Calculated properties

RbInO₂ (#166), +3% [0001] uniaxial strain; HSE06; theoretical direct band gap 3.630 eV
InPS₄ (#82), uniaxial [001] strain of +1.5%, laterally clamped; LDA; strain energy Es 0.365 meV per atom; uniaxial stress (+ tensile, − compressive) 0.601 GPa